At the ωB97X-D3(BJ) level, the pre-reaction complex of the gas-phase protolysis Al(CH3)2Cl + CH3CH2OH → Al(CH3CH2O)(CH3)Cl + CH4 (singlet state) shows a r(Al–C) of the scissile bond of 1.96 Å, a Mayer bond order of the reaction's scissile Al–C bond of 1.06, a r(H–O) of the scissile bond of 0.97 Å, a Mayer bond order of the reaction's scissile H–O bond of 0.93, a separation of the aluminum and oxygen atoms between which the reaction forms a bond of 1.97 Å and a bond order (Mayer) of the Al–O bond formed on going from reactants to products of 0.47.
At the ωB97X-D3(BJ) level, the pre-reactive complex of the gas-phase protonolysis reaction AlH(CH3)2 + CH3CH(CH3)OH -> AlH(CH3CH(CH3)O)(CH3) + CH4 (singlet state) shows a r(Al–C) of the scissile bond of 1.98 Å, a Mayer bond order of the reaction's scissile Al–C bond of 1.01, a r(H–O) of the scissile bond of 0.97 Å, a Mayer bond order of the reaction's scissile H–O bond of 0.93, a separation of the aluminum and oxygen atoms between which the reaction forms a bond of 2.01 Å and a bond order (Mayer) of the Al–O bond formed on going from reactants to products of 0.42.